Relaxed structures from a DFT study of atomic H adsorbed on Rh(111) precovered with 1.9 hfac per nm²

They can include metastable forms and reference structures, such as a clean host or a free molecule. Learned potentials proposed many of the starting structures, and made any amorphous part.

A slab (C15F18H3O6Rh100), relaxed in rev-vdW-DF2 with the first 50 atoms held:
142
Lattice="13.4753 0 0 -6.7377 11.67 0 0 0 27.5" pbc="T T F"
Rh 0 1.556 6
Rh 2.695 1.556 6
Rh 5.39 1.556 6
Rh 8.085 1.556 6
Rh 10.78 1.556 6
Rh -1.347 3.89 6
Rh 1.348 3.89 6
Rh 4.043 3.89 6
Rh 6.738 3.89 6
Rh 9.433 3.89 6
Rh -2.695 6.224 6
Rh 0 6.224 6
Rh 2.695 6.224 6
Rh 5.39 6.224 6
Rh 8.085 6.224 6
Rh -4.043 8.558 6
Rh -1.347 8.558 6
Rh 1.348 8.558 6
Rh 4.043 8.558 6
Rh 6.738 8.558 6
Rh -5.39 10.892 6
Rh -2.695 10.892 6
Rh 0 10.892 6
Rh 2.695 10.892 6
Rh 5.39 10.892 6
Rh 1.348 0.778 8.2
Rh 4.043 0.778 8.2
Rh 6.738 0.778 8.2
Rh 9.433 0.778 8.2
Rh 12.128 0.778 8.2
Rh 0 3.112 8.2
Rh 2.695 3.112 8.2
Rh 5.39 3.112 8.2
Rh 8.085 3.112 8.2
Rh 10.78 3.112 8.2
Rh -1.347 5.446 8.2
Rh 1.348 5.446 8.2
Rh 4.043 5.446 8.2
Rh 6.738 5.446 8.2
Rh 9.433 5.446 8.2
Rh -2.695 7.78 8.2
Rh 0 7.78 8.2
Rh 2.695 7.78 8.2
Rh 5.39 7.78 8.2
Rh 8.085 7.78 8.2
Rh -4.043 10.114 8.2
Rh -1.347 10.114 8.2
Rh 1.348 10.114 8.2
Rh 4.043 10.114 8.2
Rh 6.738 10.114 8.2
Rh -1.348 2.348 10.341
Rh 1.349 2.339 10.338
Rh 9.428 2.34 10.339
Rh 5.389 4.672 10.345
Rh 4.052 11.666 10.349
Rh -0.004 0.016 10.409
Rh 5.39 0.009 10.375
Rh 4.054 2.319 10.364
Rh 6.734 2.328 10.355
Rh -0.005 4.682 10.358
Rh 2.681 4.664 10.392
Rh 8.072 4.669 10.366
Rh 10.758 4.681 10.393
Rh -4.034 6.996 10.386
Rh -1.339 7.003 10.373
Rh 1.319 7.001 10.4
Rh 4.035 6.996 10.355
Rh 6.739 7.018 10.379
Rh -2.695 9.333 10.364
Rh 2.7 9.325 10.366
Rh 5.397 9.337 10.36
Rh 8.073 9.329 10.373
Rh 0.008 9.368 10.399
Rh -4.065 11.656 10.384
Rh 1.364 11.666 10.43
Rh 2.722 1.55 12.505
Rh 8.157 1.554 12.507
Rh 10.797 1.582 12.486
Rh -1.364 3.881 12.538
Rh 1.413 3.875 12.542
Rh 4.046 3.905 12.503
Rh 2.698 6.232 12.534
Rh 5.39 6.2 12.514
Rh 8.071 6.227 12.518
Rh -4.031 8.547 12.518
Rh -1.334 8.587 12.521
Rh 1.347 8.552 12.534
Rh -2.719 10.878 12.514
Rh 5.397 10.991 12.517
Rh 0.04 1.615 12.568
Rh 6.728 3.913 12.606
Rh 9.426 3.866 12.56
Rh -2.702 6.214 12.567
Rh 4.028 8.528 12.595
Rh -5.407 10.896 12.582
Rh 0.03 10.923 12.619
Rh 2.746 10.887 12.581
Rh 5.362 1.577 12.68
Rh 6.734 8.52 12.716
Rh -0.001 6.214 12.799
O 0.498 2.937 14.233
O 8.396 2.578 14.304
O 4.226 10.658 14.258
C 7.188 3.166 14.53
C -0.606 3.765 14.459
C 4.38 9.32 14.509
O 7.249 10.686 14.471
C 5.968 2.346 14.649
O -2.36 6.289 14.553
O 0.018 11.655 14.555
C 5.81 0.905 14.694
C -0.175 5.178 14.7
C 5.73 8.738 14.665
C 7.018 9.396 14.701
C -1.071 6.291 14.824
H 5.143 2.894 15.115
F -4.16 8.733 15.102
F 11.627 1.863 15.246
H 0.784 5.273 15.222
H 5.709 7.771 15.174
F -2.58 10.891 15.162
F -0.946 8.639 15.323
F 8.36 5.056 15.395
F 2.159 9.342 15.381
C 4.635 0.428 15.572
F 3.586 1.288 15.584
C -1.481 3.136 15.559
C 7.305 4.248 15.614
C 3.401 8.864 15.6
F 6.184 5.019 15.689
F 3.336 7.511 15.689
C 8.063 8.787 15.658
F 10.878 3.839 15.802
C -0.714 7.397 15.83
F 7.756 7.538 16.052
F 0.57 7.344 16.23
F -0.775 3.068 16.716
F 5.054 0.276 16.843
F 7.474 3.676 16.829
F 3.803 9.325 16.809
F -5.313 9.559 16.756
F -1.494 7.262 16.923

A slab (C15F18H3O6Rh100), relaxed in rev-vdW-DF2 with the first 50 atoms held:
142
Lattice="13.4753 0 0 -6.7377 11.67 0 0 0 27.5" pbc="T T F"
Rh 0 1.556 6
Rh 2.695 1.556 6
Rh 5.39 1.556 6
Rh 8.085 1.556 6
Rh 10.78 1.556 6
Rh -1.347 3.89 6
Rh 1.348 3.89 6
Rh 4.043 3.89 6
Rh 6.738 3.89 6
Rh 9.433 3.89 6
Rh -2.695 6.224 6
Rh 0 6.224 6
Rh 2.695 6.224 6
Rh 5.39 6.224 6
Rh 8.085 6.224 6
Rh -4.043 8.558 6
Rh -1.347 8.558 6
Rh 1.348 8.558 6
Rh 4.043 8.558 6
Rh 6.738 8.558 6
Rh -5.39 10.892 6
Rh -2.695 10.892 6
Rh 0 10.892 6
Rh 2.695 10.892 6
Rh 5.39 10.892 6
Rh 1.348 0.778 8.2
Rh 4.043 0.778 8.2
Rh 6.738 0.778 8.2
Rh 9.433 0.778 8.2
Rh 12.128 0.778 8.2
Rh 0 3.112 8.2
Rh 2.695 3.112 8.2
Rh 5.39 3.112 8.2
Rh 8.085 3.112 8.2
Rh 10.78 3.112 8.2
Rh -1.347 5.446 8.2
Rh 1.348 5.446 8.2
Rh 4.043 5.446 8.2
Rh 6.738 5.446 8.2
Rh 9.433 5.446 8.2
Rh -2.695 7.78 8.2
Rh 0 7.78 8.2
Rh 2.695 7.78 8.2
Rh 5.39 7.78 8.2
Rh 8.085 7.78 8.2
Rh -4.043 10.114 8.2
Rh -1.347 10.114 8.2
Rh 1.348 10.114 8.2
Rh 4.043 10.114 8.2
Rh 6.738 10.114 8.2
Rh 5.388 0 10.348
Rh 1.349 2.34 10.341
Rh 2.694 9.341 10.35
Rh 8.081 0.001 10.365
Rh -1.334 2.323 10.385
Rh 4.021 2.313 10.385
Rh 6.732 2.34 10.37
Rh 9.437 2.325 10.363
Rh 0.008 4.706 10.389
Rh 2.71 4.663 10.356
Rh 5.394 4.66 10.361
Rh 8.068 4.657 10.371
Rh 10.777 4.671 10.351
Rh -1.348 7.014 10.373
Rh 1.372 7.011 10.418
Rh 4.07 6.994 10.381
Rh 6.726 7.005 10.396
Rh 9.408 6.989 10.39
Rh -2.687 9.322 10.366
Rh -0.001 9.332 10.355
Rh 5.396 9.35 10.364
Rh 8.078 9.335 10.365
Rh 4.043 11.645 10.436
Rh -4.04 11.663 10.353
Rh 6.734 11.665 10.362
Rh 5.378 1.533 12.507
Rh -0.005 1.648 12.542
Rh 8.089 1.578 12.523
Rh 10.782 1.575 12.53
Rh -1.364 3.922 12.516
Rh 1.338 3.928 12.503
Rh 9.453 3.878 12.52
Rh -2.727 6.214 12.519
Rh -4.025 8.576 12.518
Rh 1.419 8.556 12.517
Rh 4.057 8.609 12.5
Rh 6.769 8.624 12.548
Rh -2.694 10.9 12.499
Rh 2.665 1.573 12.583
Rh 4.021 3.866 12.578
Rh 2.739 6.227 12.567
Rh 8.095 6.237 12.568
Rh 0.03 6.252 12.594
Rh 5.414 6.334 12.587
Rh -5.348 10.897 12.56
Rh -0.018 10.937 12.581
Rh 2.684 10.894 12.589
Rh 6.733 3.844 12.696
Rh -1.377 8.581 12.702
Rh 5.417 10.937 12.784
O 1.243 1.333 14.231
O 4.017 5.953 14.278
O 6.891 6.067 14.302
O 1.658 9.73 14.269
C 4.19 4.615 14.514
O 0.274 7.112 14.47
O 6.533 8.883 14.535
C 0.419 10.258 14.511
C -5.675 11.64 14.473
C 5.54 4.045 14.64
C 6.797 4.756 14.617
C -0.766 7.913 14.684
C -0.745 9.359 14.659
C 6.354 11.318 14.692
C 5.85 9.98 14.791
H 12.522 0.428 15.213
H 5.566 3.086 15.162
F 1.911 4.349 15.248
H -1.592 9.835 15.163
F 9.108 4.57 15.275
F -2.06 5.989 15.293
F -3.435 11.503 15.347
F 8.251 0.529 15.38
F 3.947 8.658 15.356
C 3.206 4.108 15.582
C -1.807 7.28 15.624
F -2.986 7.941 15.639
C -4.742 11.213 15.617
C 0.491 11.344 15.595
F 6.082 0.399 15.669
C 7.83 4.344 15.675
F 3.34 2.782 15.801
C 4.689 9.716 15.76
F -4.817 9.902 15.892
F 3.877 10.783 15.911
F 7.732 3.041 16.002
F 1.673 0.221 16.746
F 3.437 4.744 16.752
F 7.63 5.072 16.794
F 0.687 10.779 16.81
F -1.319 7.28 16.885
F 5.197 9.412 16.976

A slab (C15F18H3O6Rh100), relaxed in rev-vdW-DF2 with the first 50 atoms held:
142
Lattice="13.4753 0 0 -6.7377 11.67 0 0 0 27.5" pbc="T T F"
Rh 0 1.556 6
Rh 2.695 1.556 6
Rh 5.39 1.556 6
Rh 8.085 1.556 6
Rh 10.78 1.556 6
Rh -1.347 3.89 6
Rh 1.348 3.89 6
Rh 4.043 3.89 6
Rh 6.738 3.89 6
Rh 9.433 3.89 6
Rh -2.695 6.224 6
Rh 0 6.224 6
Rh 2.695 6.224 6
Rh 5.39 6.224 6
Rh 8.085 6.224 6
Rh -4.043 8.558 6
Rh -1.347 8.558 6
Rh 1.348 8.558 6
Rh 4.043 8.558 6
Rh 6.738 8.558 6
Rh -5.39 10.892 6
Rh -2.695 10.892 6
Rh 0 10.892 6
Rh 2.695 10.892 6
Rh 5.39 10.892 6
Rh 1.348 0.778 8.2
Rh 4.043 0.778 8.2
Rh 6.738 0.778 8.2
Rh 9.433 0.778 8.2
Rh 12.128 0.778 8.2
Rh 0 3.112 8.2
Rh 2.695 3.112 8.2
Rh 5.39 3.112 8.2
Rh 8.085 3.112 8.2
Rh 10.78 3.112 8.2
Rh -1.347 5.446 8.2
Rh 1.348 5.446 8.2
Rh 4.043 5.446 8.2
Rh 6.738 5.446 8.2
Rh 9.433 5.446 8.2
Rh -2.695 7.78 8.2
Rh 0 7.78 8.2
Rh 2.695 7.78 8.2
Rh 5.39 7.78 8.2
Rh 8.085 7.78 8.2
Rh -4.043 10.114 8.2
Rh -1.347 10.114 8.2
Rh 1.348 10.114 8.2
Rh 4.043 10.114 8.2
Rh 6.738 10.114 8.2
Rh 1.346 2.333 10.341
Rh -2.698 9.325 10.34
Rh -4.05 11.658 10.342
Rh 5.391 0.011 10.358
Rh 8.096 0.011 10.365
Rh -1.333 2.334 10.409
Rh 4.035 2.319 10.409
Rh 6.738 2.336 10.36
Rh 9.446 2.33 10.356
Rh -2.677 4.651 10.371
Rh 0.006 4.675 10.366
Rh 2.719 4.655 10.381
Rh 5.406 4.663 10.37
Rh 8.076 4.658 10.376
Rh -1.34 6.995 10.356
Rh 1.327 6.993 10.39
Rh 4.045 7.003 10.358
Rh 6.739 7.01 10.386
Rh 9.434 6.985 10.355
Rh 2.69 9.337 10.357
Rh 5.399 9.34 10.374
Rh 8.094 9.304 10.4
Rh -0.012 9.358 10.418
Rh 4.072 11.654 10.398
Rh 6.733 11.66 10.359
Rh 5.298 1.51 12.531
Rh 10.771 1.544 12.527
Rh -0.014 1.611 12.541
Rh 1.363 3.927 12.496
Rh 9.439 3.897 12.514
Rh 2.704 6.239 12.514
Rh 5.381 6.245 12.522
Rh 8.078 6.205 12.521
Rh -1.349 8.62 12.534
Rh 1.344 8.581 12.524
Rh 4.013 8.555 12.522
Rh -5.369 10.876 12.534
Rh -2.72 10.886 12.489
Rh 2.704 10.885 12.526
Rh 2.63 1.555 12.562
Rh 8.12 1.557 12.587
Rh -1.365 3.899 12.589
Rh 4.041 3.882 12.57
Rh -2.723 6.204 12.557
Rh -4.007 8.548 12.583
Rh 6.759 8.547 12.567
Rh -0.005 10.926 12.592
Rh 6.766 3.906 12.717
Rh -0.005 6.241 12.736
Rh 5.403 10.884 12.801
O 1.25 1.281 14.224
O -2.538 8.287 14.244
O 6.212 0.647 14.263
O 4.642 3.153 14.419
C 7.285 1.468 14.508
C -2.34 6.925 14.468
C -5.65 11.585 14.46
O -0.997 4.185 14.569
O 6.539 8.801 14.556
C 7.087 2.927 14.664
C 5.847 3.667 14.677
C -0.885 6.629 14.666
C 6.386 11.246 14.702
C -0.33 5.31 14.755
C 5.881 9.909 14.827
H 12.558 0.358 15.223
H 7.916 3.416 15.186
F 1.648 4.055 15.248
F 4.932 5.839 15.195
H -0.325 7.432 15.161
F -3.377 11.454 15.236
F 3.801 8.806 15.332
F 1.645 11.216 15.398
F 8.973 7.014 15.459
C 8.178 0.867 15.601
C 5.766 4.857 15.648
C 0.913 5.126 15.642
F 10.042 5.114 15.637
F 1.728 6.208 15.645
C -3.281 6.458 15.593
C -4.666 11.151 15.561
F 9.382 1.485 15.672
C 4.749 9.649 15.834
F -4.726 9.837 15.825
F 6.962 5.422 15.887
F 4.134 10.778 16.231
F 1.79 0.147 16.709
F 7.587 0.998 16.813
F 5.26 4.43 16.824
F -2.788 6.844 16.797
F 0.525 4.901 16.915
F 5.267 9.053 16.927

A slab (C15F18H3O6Rh100), relaxed in rev-vdW-DF2 with the first 50 atoms held:
142
Lattice="13.4753 0 0 -6.7377 11.67 0 0 0 27.5" pbc="T T F"
Rh 0 1.556 6
Rh 2.695 1.556 6
Rh 5.39 1.556 6
Rh 8.085 1.556 6
Rh 10.78 1.556 6
Rh -1.347 3.89 6
Rh 1.348 3.89 6
Rh 4.043 3.89 6
Rh 6.738 3.89 6
Rh 9.433 3.89 6
Rh -2.695 6.224 6
Rh 0 6.224 6
Rh 2.695 6.224 6
Rh 5.39 6.224 6
Rh 8.085 6.224 6
Rh -4.043 8.558 6
Rh -1.347 8.558 6
Rh 1.348 8.558 6
Rh 4.043 8.558 6
Rh 6.738 8.558 6
Rh -5.39 10.892 6
Rh -2.695 10.892 6
Rh 0 10.892 6
Rh 2.695 10.892 6
Rh 5.39 10.892 6
Rh 1.348 0.778 8.2
Rh 4.043 0.778 8.2
Rh 6.738 0.778 8.2
Rh 9.433 0.778 8.2
Rh 12.128 0.778 8.2
Rh 0 3.112 8.2
Rh 2.695 3.112 8.2
Rh 5.39 3.112 8.2
Rh 8.085 3.112 8.2
Rh 10.78 3.112 8.2
Rh -1.347 5.446 8.2
Rh 1.348 5.446 8.2
Rh 4.043 5.446 8.2
Rh 6.738 5.446 8.2
Rh 9.433 5.446 8.2
Rh -2.695 7.78 8.2
Rh 0 7.78 8.2
Rh 2.695 7.78 8.2
Rh 5.39 7.78 8.2
Rh 8.085 7.78 8.2
Rh -4.043 10.114 8.2
Rh -1.347 10.114 8.2
Rh 1.348 10.114 8.2
Rh 4.043 10.114 8.2
Rh 6.738 10.114 8.2
Rh 5.388 0 10.348
Rh 1.349 2.34 10.341
Rh 2.695 9.341 10.349
Rh 8.081 0.001 10.365
Rh -1.334 2.323 10.385
Rh 4.021 2.313 10.386
Rh 6.732 2.339 10.37
Rh 9.437 2.325 10.363
Rh 0.008 4.706 10.389
Rh 2.709 4.663 10.356
Rh 5.394 4.66 10.36
Rh 8.068 4.657 10.371
Rh 10.776 4.671 10.351
Rh -1.349 7.014 10.373
Rh 1.372 7.011 10.418
Rh 4.07 6.994 10.381
Rh 6.726 7.005 10.396
Rh 9.408 6.989 10.39
Rh -2.687 9.322 10.367
Rh -0.001 9.332 10.354
Rh 5.396 9.35 10.364
Rh 8.077 9.335 10.365
Rh 4.043 11.645 10.436
Rh -4.04 11.663 10.353
Rh 6.734 11.665 10.362
Rh 5.377 1.532 12.507
Rh -0.005 1.648 12.542
Rh 8.088 1.577 12.523
Rh 10.781 1.575 12.53
Rh -1.364 3.921 12.516
Rh 1.337 3.928 12.503
Rh 9.452 3.877 12.521
Rh -2.727 6.213 12.519
Rh -4.026 8.576 12.518
Rh 1.418 8.556 12.516
Rh 4.056 8.609 12.5
Rh 6.768 8.624 12.548
Rh -2.694 10.899 12.5
Rh 2.665 1.572 12.583
Rh 4.02 3.866 12.578
Rh 2.739 6.227 12.567
Rh 8.094 6.236 12.569
Rh 0.03 6.253 12.594
Rh 5.413 6.334 12.587
Rh -5.348 10.897 12.561
Rh -0.018 10.936 12.582
Rh 2.683 10.893 12.589
Rh 6.731 3.842 12.696
Rh -1.378 8.58 12.702
Rh 5.417 10.937 12.784
O 1.242 1.333 14.232
O 4.017 5.954 14.278
O 6.894 6.062 14.305
O 1.655 9.724 14.27
C 4.188 4.617 14.514
O 0.264 7.103 14.474
O 6.531 8.883 14.535
C 0.416 10.252 14.512
C -5.676 11.641 14.473
C 5.537 4.044 14.64
C 6.797 4.751 14.617
C -0.773 7.908 14.686
C -0.749 9.354 14.66
C 6.353 11.318 14.692
C 5.848 9.98 14.791
H 12.52 0.428 15.212
H 5.56 3.085 15.162
F 1.909 4.348 15.245
H -1.597 9.83 15.161
F 9.111 4.519 15.256
F -2.089 5.994 15.284
F -3.437 11.499 15.35
F 8.247 0.525 15.377
F 3.945 8.659 15.355
C 3.203 4.109 15.581
C -1.818 7.279 15.624
F -2.989 7.953 15.65
C -4.745 11.214 15.619
C 0.488 11.339 15.595
F 6.079 0.395 15.668
C 7.831 4.333 15.672
F 3.338 2.783 15.801
C 4.687 9.717 15.758
F -4.826 9.904 15.897
F 3.875 10.784 15.908
F 7.704 3.039 16.024
F 1.671 0.226 16.746
F 3.431 4.746 16.752
F 7.662 5.086 16.78
F 0.684 10.777 16.81
F -1.326 7.262 16.883
F 5.193 9.413 16.976

A slab (C15F18H4O6Rh100), relaxed in rev-vdW-DF2 with the first 50 atoms held:
143
Lattice="13.4753 0 0 -6.7377 11.67 0 0 0 25" pbc="T T F"
Rh 0 1.556 6
Rh 2.695 1.556 6
Rh 5.39 1.556 6
Rh 8.085 1.556 6
Rh 10.78 1.556 6
Rh -1.347 3.89 6
Rh 1.348 3.89 6
Rh 4.043 3.89 6
Rh 6.738 3.89 6
Rh 9.433 3.89 6
Rh -2.695 6.224 6
Rh 0 6.224 6
Rh 2.695 6.224 6
Rh 5.39 6.224 6
Rh 8.085 6.224 6
Rh -4.043 8.558 6
Rh -1.347 8.558 6
Rh 1.348 8.558 6
Rh 4.043 8.558 6
Rh 6.738 8.558 6
Rh -5.39 10.892 6
Rh -2.695 10.892 6
Rh 0 10.892 6
Rh 2.695 10.892 6
Rh 5.39 10.892 6
Rh 1.348 0.778 8.2
Rh 4.043 0.778 8.2
Rh 6.738 0.778 8.2
Rh 9.433 0.778 8.2
Rh 12.128 0.778 8.2
Rh 0 3.112 8.2
Rh 2.695 3.112 8.2
Rh 5.39 3.112 8.2
Rh 8.085 3.112 8.2
Rh 10.78 3.112 8.2
Rh -1.347 5.446 8.2
Rh 1.348 5.446 8.2
Rh 4.043 5.446 8.2
Rh 6.738 5.446 8.2
Rh 9.433 5.446 8.2
Rh -2.695 7.78 8.2
Rh 0 7.78 8.2
Rh 2.695 7.78 8.2
Rh 5.39 7.78 8.2
Rh 8.085 7.78 8.2
Rh -4.043 10.114 8.2
Rh -1.347 10.114 8.2
Rh 1.348 10.114 8.2
Rh 4.043 10.114 8.2
Rh 6.738 10.114 8.2
Rh -0.004 4.656 10.338
Rh -1.353 6.992 10.342
Rh 1.348 7.008 10.344
Rh -2.696 9.335 10.341
Rh 2.7 0.005 10.366
Rh 1.353 2.324 10.355
Rh 4.022 2.323 10.386
Rh 6.739 2.336 10.356
Rh 9.433 2.343 10.386
Rh 12.128 2.316 10.355
Rh 10.788 4.636 10.401
Rh 2.683 4.684 10.413
Rh 5.385 4.67 10.352
Rh 8.093 4.673 10.373
Rh 4.051 7.013 10.376
Rh 6.765 6.989 10.4
Rh 9.429 6.993 10.358
Rh -5.375 9.336 10.403
Rh -0.008 9.325 10.409
Rh 2.7 9.337 10.367
Rh 5.397 9.331 10.37
Rh -6.723 11.65 10.371
Rh -1.324 11.658 10.378
Rh 1.362 11.665 10.371
Rh 4.032 11.657 10.38
Rh 10.774 1.544 12.521
Rh 5.396 1.571 12.511
Rh 8.072 1.583 12.52
Rh 1.347 3.947 12.531
Rh 4.039 3.908 12.522
Rh 6.709 3.888 12.517
Rh -2.668 6.21 12.533
Rh -0.021 6.221 12.485
Rh 5.393 6.187 12.539
Rh 1.281 8.507 12.502
Rh -4.051 8.615 12.536
Rh 6.758 8.566 12.542
Rh -2.676 10.93 12.496
Rh 5.389 10.912 12.522
Rh -0.028 1.538 12.562
Rh -1.311 3.882 12.582
Rh 9.455 3.881 12.57
Rh 2.672 6.244 12.58
Rh -1.401 8.559 12.566
Rh -5.409 10.905 12.585
Rh 0.003 10.879 12.572
Rh 2.692 1.572 12.733
Rh 4.042 8.572 12.683
Rh 2.709 10.925 12.724
Rh 8.111 6.215 12.787
H 5.437 7.762 13.517
O 0.171 3.624 14.245
O -2.784 8.287 14.22
O 2.021 7.771 14.303
C 0.367 2.263 14.47
C -2.955 6.921 14.46
O 0.513 10.353 14.49
O 9.216 4.147 14.558
C 3.1 8.551 14.585
O -5.049 11.19 14.568
C 1.821 1.963 14.665
C 9.078 6.594 14.693
C 2.958 10.021 14.695
C 1.74 10.801 14.713
C 2.366 0.64 14.754
C 8.553 5.262 14.799
F 7.672 1.358 15.159
H 2.386 2.762 15.161
F -0.687 6.777 15.241
H 8.511 7.384 15.2
H 3.802 10.489 15.21
F -2.408 11.034 15.241
F 6.51 4.095 15.293
F 11.704 2.396 15.499
C 3.609 0.444 15.637
C 8.464 0.355 15.646
F 12.714 0.46 15.622
F 4.436 1.518 15.633
C -0.568 1.8 15.602
C -1.977 6.485 15.565
F 4.057 6.615 15.611
C 7.385 5.03 15.766
F -2.049 5.173 15.835
C 3.885 7.944 15.761
F 9.683 0.874 15.866
F 5.097 8.524 15.928
F 6.689 6.153 16.023
F -2.257 7.16 16.708
F -0.043 2.145 16.805
F 1.204 11.661 16.835
F 3.224 0.227 16.912
F 7.867 4.561 16.935
F 3.187 8.134 16.909

A slab (C15F18H4O6Rh100), relaxed in rev-vdW-DF2 with the first 50 atoms held:
143
Lattice="13.4753 0 0 -6.7377 11.67 0 0 0 25" pbc="T T F"
Rh 0 1.556 6
Rh 2.695 1.556 6
Rh 5.39 1.556 6
Rh 8.085 1.556 6
Rh 10.78 1.556 6
Rh -1.347 3.89 6
Rh 1.348 3.89 6
Rh 4.043 3.89 6
Rh 6.738 3.89 6
Rh 9.433 3.89 6
Rh -2.695 6.224 6
Rh 0 6.224 6
Rh 2.695 6.224 6
Rh 5.39 6.224 6
Rh 8.085 6.224 6
Rh -4.043 8.558 6
Rh -1.347 8.558 6
Rh 1.348 8.558 6
Rh 4.043 8.558 6
Rh 6.738 8.558 6
Rh -5.39 10.892 6
Rh -2.695 10.892 6
Rh 0 10.892 6
Rh 2.695 10.892 6
Rh 5.39 10.892 6
Rh 1.348 0.778 8.2
Rh 4.043 0.778 8.2
Rh 6.738 0.778 8.2
Rh 9.433 0.778 8.2
Rh 12.128 0.778 8.2
Rh 0 3.112 8.2
Rh 2.695 3.112 8.2
Rh 5.39 3.112 8.2
Rh 8.085 3.112 8.2
Rh 10.78 3.112 8.2
Rh -1.347 5.446 8.2
Rh 1.348 5.446 8.2
Rh 4.043 5.446 8.2
Rh 6.738 5.446 8.2
Rh 9.433 5.446 8.2
Rh -2.695 7.78 8.2
Rh 0 7.78 8.2
Rh 2.695 7.78 8.2
Rh 5.39 7.78 8.2
Rh 8.085 7.78 8.2
Rh -4.043 10.114 8.2
Rh -1.347 10.114 8.2
Rh 1.348 10.114 8.2
Rh 4.043 10.114 8.2
Rh 6.738 10.114 8.2
Rh 4.041 2.334 10.339
Rh -0.003 9.326 10.34
Rh -1.354 11.657 10.34
Rh 8.088 0.015 10.368
Rh 10.792 0.01 10.364
Rh -1.333 2.331 10.354
Rh 1.363 2.334 10.406
Rh 6.732 2.318 10.408
Rh 9.434 2.336 10.36
Rh 0.018 4.652 10.368
Rh 2.701 4.676 10.366
Rh 5.413 4.656 10.378
Rh 8.102 4.663 10.369
Rh 10.772 4.659 10.374
Rh -4.042 7.012 10.388
Rh -1.347 6.986 10.354
Rh 1.355 6.997 10.356
Rh 4.022 6.994 10.398
Rh 6.739 7.004 10.361
Rh -5.383 9.34 10.376
Rh -2.688 9.303 10.4
Rh 5.386 9.336 10.361
Rh 2.683 9.359 10.417
Rh -6.709 11.653 10.398
Rh -4.048 11.659 10.358
Rh -0.007 1.547 12.524
Rh 2.682 1.613 12.538
Rh -1.342 3.898 12.511
Rh 4.053 3.927 12.495
Rh -2.704 6.205 12.521
Rh 5.402 6.207 12.532
Rh 8.087 6.239 12.523
Rh 1.343 8.617 12.535
Rh 4.017 8.597 12.55
Rh 6.736 8.57 12.536
Rh -2.675 10.877 12.53
Rh -0.028 10.886 12.489
Rh 5.403 10.896 12.53
Rh 7.983 1.514 12.554
Rh 5.32 1.553 12.557
Rh 10.819 1.557 12.578
Rh 1.327 3.898 12.586
Rh 6.733 3.886 12.563
Rh -0.032 6.204 12.552
Rh -1.314 8.549 12.584
Rh -4.023 8.55 12.576
Rh 2.695 10.926 12.59
Rh 9.466 3.904 12.716
Rh 2.674 6.232 12.746
Rh -5.377 10.894 12.8
H 5.347 7.765 13.502
O 3.956 1.284 14.221
O 0.143 8.282 14.243
O 8.944 0.611 14.265
O 7.37 3.067 14.376
C 10.014 1.438 14.503
C 0.334 6.92 14.467
C -2.944 11.587 14.454
O 1.671 4.171 14.57
O -4.262 8.803 14.573
C 9.809 2.895 14.659
C 8.56 3.618 14.658
C 1.786 6.616 14.675
C -4.383 11.251 14.7
C 2.336 5.296 14.769
C -4.883 9.918 14.871
H 1.798 0.37 15.22
H 10.628 3.392 15.188
F 7.586 5.756 15.209
H 2.348 7.417 15.171
F -0.67 11.449 15.231
F 4.33 4.058 15.251
F -1.846 6.99 15.427
F 4.426 11.2 15.362
F 6.552 8.825 15.541
C 10.925 0.843 15.584
F -0.753 5.107 15.637
C -0.617 6.453 15.583
C -1.961 11.15 15.555
F 12.114 1.49 15.659
C 8.435 4.785 15.651
C 3.565 5.1 15.673
F 4.357 6.194 15.739
F -2.025 9.835 15.817
F 9.617 5.371 15.913
C 7.511 9.692 15.945
F 6.91 10.836 16.327
F 4.498 0.146 16.703
F 10.336 0.941 16.799
F 7.928 4.321 16.813
F -0.147 6.857 16.79
F 3.153 4.812 16.925
F 8.106 9.156 17.034
